* CaPd2Ge2 in I4/mmm: MACE-MPA-0 (machine-learned potential) volume 19 Å³ per atom
* perovskite KNiF3 in No. 221: LDA (VWN) (remark: doubtful) calculated band gap 0.0 eV [experiment: band gap 6.2 eV (cubic perovskite, approximate value)]
* tantalum niobium carbide (TaNb2C3) in No. 187, biaxially strained by +2.4% in the (0001) plane, cell otherwise fixed: PET-MAD-S 1.6 (machine-learned potential) energy relative to the unstrained cell 26.54 meV/atom, mean in-plane stress, positive in tension 12.45 GPa
* Hg3SnS2Te2 in No. 123: r2SCAN meta-GGA density of states within about 0.2 eV of the Fermi level 0.352 states/eV per atom
* NaCl-type ZnTe: DFT (PBEsol) density 7.117 g/cm³, mean distance to the nearest neighbour 2.824 Å, lattice constant a 5.647 Å, mean distance from the Zn site to its 6 nearest neighbours 2.824 Å [experiment: ZnTe (cubic, F-43m): density 5.636 g/cm³ (single crystal, 298 K)]
* mercury zinc selenide (HgZnSe2) in No. 156: SevenNet-l3i5 (machine-learned potential) formation energy -0.4 eV per atom
* Co-Ag-Cu compound Co2AgCu in No. 187: DFT (PBE) mean Fermi velocity 3.214 10⁵ m/s, spin polarisation near the Fermi level -68.38 %, largest spin moment on one atom 1.745 μB, Drude plasma energy (mean over directions) 6.374 eV, Drude plasma energy (in the basal plane) 6.731 eV, Drude plasma energy (along c) 5.593 eV
* rock-salt HfC in No. 225: r2SCAN+rVV10 formation energy -1.2 eV per atom [experiment: formation enthalpy -55 kcal/mol (cubic face-centered)]
* lead iron niobium oxide (Pb2FeNbO6) in No. 123, ε_biax = +1.6% in the (001) plane: HSEsol largest spin moment on one atom 4.252 μB [experiment: unstrained PbFe0.5Nb0.5O3 (alloy, rhombohedral perovskite, R3): ordered moment 0.8 μB (polycrystal, for Fe, 77 K, neutron diffraction)]
* niobium aluminum telluride (Nb4AlTe8) in No. 216: optB88-vdW (remark: doubtful: it includes the strain energy of another functional's geometry) formation energy -0.5 eV per atom
* Li-Au-Ag-Sn compound Li2AuAgSn2 in No. 187, ε_biax = -2% in the (0001) plane: DFT-LDA volume 18 Å³ per atom
* HfSnSi2O8 in No. 119: DFT (PBEsol) hole mass (harmonic mean over directions) 2.212 m_e